Calculated properties

According to r2SCAN, of the electrons alone, at long wavelengths, Sc10TaNb9O40 [P2] has a linear birefringence of 0.123 and a refractive index (RI) of 2.224.

At the HSE06, of the electrons alone, at long wavelengths level, Sc(C₂H₃O₂)(OCN)F [P1, triclinic] shows a linear birefringence of 0.163 and a refractive index (RI) of 1.490.

Experiment gives As2SSe2 (amorphous) a refractive index of 2.7 (at 1550 nm). According to HSE06+D3, of the electrons alone, at long wavelengths, As₂SSe₂ [R3̄m, rhombohedral] has a linear birefringence of 1.605 and a refractive index (RI) of 5.024.

According to r2SCANh, of the electrons alone, at long wavelengths, LiNb₃O₈ [P2₁/c, monoclinic] has a linear birefringence of 0.098 and a refractive index (RI) of 2.208.

According to r2SCANh, of the electrons alone, at long wavelengths, As₂Ga₂OSr [Pmn2₁, orthorhombic] has a linear birefringence of 0.427 and a refractive index (RI) of 2.709.

According to r2SCANh, of the electrons alone, at long wavelengths, O₃SnTi [R3m, rhombohedral] has a linear birefringence of 0.270 and a refractive index (RI) of 2.518.

At the HSE06, on the structure from r2SCAN+U, of the electrons alone, at long wavelengths level, ordered Ba₀.₅Sr₀.₅MnO₃ [Fm3̄m, cubic] shows a linear birefringence of 0.000 and a refractive index (RI) of 2.817.

At the HSE06, of the electrons alone, at long wavelengths level, C₄Na₂Ni [C2/m, monoclinic] shows a linear birefringence of 0.609 and a refractive index (RI) of 2.055.

According to r2SCAN+U, of the electrons alone, at long wavelengths, GaO₄V [C2/m, monoclinic] has a linear birefringence of 0.347 and a refractive index (RI) of 2.254.

At the r2SCANh, of the electrons alone, at long wavelengths level, As₂O₂Sr₅ [Ima2, orthorhombic] shows a linear birefringence of 0.079 and a refractive index (RI) of 2.360.

At the r2SCAN, of the electrons alone, at long wavelengths level, Mg₂P₂Zn [P3m1, trigonal] shows a linear birefringence of 0.073 and a refractive index (RI) of 3.048.

At the r2SCANh, of the electrons alone, at long wavelengths level, CdGaPS [R3m, rhombohedral] shows a linear birefringence of 0.020 and a refractive index (RI) of 2.660.

At the HSEsol, of the electrons alone, at long wavelengths level, BLiMgS₃ [Cc, monoclinic] shows a linear birefringence of 0.152 and a refractive index (RI) of 2.028.

At the r2SCAN0, of the electrons alone, at long wavelengths level, B₂Ba₂HgO₆ [C2/m, monoclinic] shows a linear birefringence of 0.099 and a refractive index (RI) of 1.820.

At the r2SCAN, of the electrons alone, at long wavelengths level, Cd₆K₂Te₇ [P4₂nm, tetragonal] shows a linear birefringence of 0.132 and a refractive index (RI) of 2.529.

At the r2SCANh, of the electrons alone, at long wavelengths level, CF₆Hf₂N₂ [I222, orthorhombic] shows a linear birefringence of 0.311 and a refractive index (RI) of 1.795.